RuZrSrBaO6 in F-43m, cubic by MACE-MPA-0 (machine-learned potential) => bulk modulus 162 GPa
fergusonite LaNbO4 in C2/c, (010) surface, 5.7 Å film by PBE => ionization energy 6.6 eV
AlSc3InYN6 in Cm, monoclinic by TPSS (remark: doubtful: it includes the strain energy of another functional's geometry) => formation energy -1.4 eV per atom
V3HfO8 in Pmmm, orthorhombic by LDA => density of states within about 0.4 eV of the Fermi level 0.584 states/eV per atom, spin polarisation near the Fermi level 79.42 %, largest spin moment on one atom 0.909 μB
PtSnS4 in P2/m, monoclinic by HSE06@PBE => calculated band gap 1.3 eV
B2 ScAg in Pm-3m, cubic, (110) facet, 14.4 Å thick by WC => work function 3.1 eV
GaInTe2 in R-3m, rhombohedral, Pd dopant on an In site (Pd_In), sublattice concentration 1/7 by r2SCAN => substitution energy -0.1 eV
MoW2NbS8 in P3m1, trigonal, neutral Mo-on-W antisite defect (Mo_W) (site 1 of 2), cell size N_atoms = 36 by PBE (remark: doubtful) => density of states within about 0.4 eV of the Fermi level 0.185 states/eV per atom
Ga2In2As3Sb in Cm, monoclinic, (010) facet, 4.2 Å thick by PBEsol => mean distance to the nearest neighbour 2.494 Å, distance between the film's outermost nuclei 3.307 Å, shortest distance between two atoms 2.413 Å
C49 titanium disilicide, (100) facet, 3.5 Å thick by LDA => surface energy 2.5 J/m²
Al4NiCo3 in Im-3m, cubic by PBE => density of states within about 0.4 eV of the Fermi level 0.522 states/eV per atom, spin polarisation near the Fermi level 18.10 %, largest spin moment on one atom 0.320 μB
MoWS2Te2 in P3m1, trigonal, Sb dopant on a Te site (Sb_Te) (next to 3 Mo), sublattice concentration 1/8 by optB88-vdW => substitution energy 1.0 eV
Cu2SeTe in Pmm2, orthorhombic, two-dimensional crystal, 1-layer by PBE+D3(BJ) (remark: doubtful) => density of states within about 0.2 eV of the Fermi level 0.373 states/eV per atom
RbCsSb2O6 in Fm-3m, cubic by SevenNet-0 (machine-learned potential) => bulk modulus 116 GPa
WGeSi in I4mm, tetragonal by PBEsol => density of states within about 0.2 eV of the Fermi level 0.161 states/eV per atom, mean Fermi velocity 4.928 10⁵ m/s
Al2LiNaO4 in C2/m, monoclinic by HSE06@PBE => calculated smallest direct gap 7.386 eV
ScCuS2 in P3m1, (11-20) surface, 7.5 Å film by PBE => ionization energy 5.1 eV
NiClI in R3m, rhombohedral, two-dimensional crystal, 1-layer by rev-vdW-DF2 (remark: doubtful) => ionization energy 6.2 eV
2H-tantalum disulphide in P63/mmc, hexagonal, two-dimensional crystal, number of layers: 3 by LDA => density of states within about 0.2 eV of the Fermi level 0.755 states/eV per atom
GeSb2SeTe3 in R3m, rhombohedral by LDA => volume 29 Å³ per atom
rock-salt sodium fluoride, O dopant on a F site (O_F), sublattice concentration 1/16 by SevenNet-l3i5 (machine-learned potential) => substitution energy 4.7 eV
dinickel boride in I4/mcm, tetragonal, (101) facet, 4.8 Å thick by PBE => density of states within about 0.2 eV of the Fermi level 0.518 states/eV per atom
GeSi2N4 in Pm, neutral N vacancy (site 6 of 8), 28-atom cell by PBE (remark: doubtful) => net spin moment of the cell 0.346 μB, largest spin moment on one atom 0.102 μB
Al6As in R-3m, rhombohedral by r2SCAN => lattice constant a 8.235 Å, lattice constant c 17.78 Å
Cu3InO2 in R-3m, rhombohedral, (0001) facet, 9.8 Å thick by PBE => electron affinity 4.3 eV
α-elemental iron, (001) facet, 5.6 Å thick by PBEsol => density of states within about 0.2 eV of the Fermi level 1.490 states/eV per atom, spin polarisation near the Fermi level -55.29 %, largest spin moment on one atom 2.839 μB
ZnCuNiTi in P4mm, tetragonal by LDA => density of states within about 0.4 eV of the Fermi level 0.753 states/eV per atom
Mo, (111) film, about 10 Å thick by PBE => density of states within about 0.2 eV of the Fermi level 0.740 states/eV per atom
Zr3O in R-3c, rhombohedral, C dopant on an O site (C_O), sublattice concentration 1/8 by MACE-MPA-0 (machine-learned potential) => substitution energy 4.2 eV
cristobalite-like germanium(IV) selenide in I-42d, tetragonal by HSE06@PBE => calculated smallest direct gap 2.500 eV; vs expt.: GeSe2 (P21/c): band gap = 2.5 eV (crystalline)
NbTaHfC3 in P3m1, trigonal, (11-20) facet, 8.0 Å thick by PBEsol => work function 3.8 eV
Zr2S3Se in P3m1, trigonal, P dopant on a S site (P_S) (site 2 of 3), sublattice concentration 1/12 by MACE-MPA-0 (machine-learned potential) (remark: doubtful: it includes the strain energy of another functional's geometry) => substitution energy 2.3 eV